Formula & Symmetry & Method & Result \\
\hline
Co3SbN & Fd-3m & GGA-PBEsol & density 8.67 g/cm³; states at Fermi level 0.79 per eV per atom \\
Ni3PdTe4 & P-3m1 & r²SCAN & net magnetic moment 0.0 μB/atom \\